## Si(111) with a monolayer of H (one on each outermost Si atom), etch step (*Si)3Si• + Cl2(g) → (*Si)3SiCl + Cl(g) (the dangling bond taking Cl from Cl2), 1.15 nm² surface cell
r2SCAN+rVV10 results
remark: not checked against measurements; without the halogen atom's spin-orbit coupling
binding energy of the reactant to the surface (negative if bound): -0.26 eV

## hydroxylated (101) surface of α-cristobalite SiO₂, 4.9 OH nm⁻², all single silanols, reaction O-SiMe3* + NH3 → O-H* + SiMe3(NH2) (inhibitor's displacement; following O-H* + SiMe3(NMe2) → O-SiMe3* + HNMe2; the grafted Si is bonded to one O of the surface), 1.63 nm² surface cell
r2SCAN+rVV10 results
remark: not checked against measurements
binding energy before reaction (negative if bound): -0.72 eV
ΔE_rxn from the separated reactants to the separated products: 1.05 eV
E_rxn with the gaseous product still adsorbed, relative to the separated reactants: 0.18 eV
desorption energy E_des (gaseous product): 0.86 eV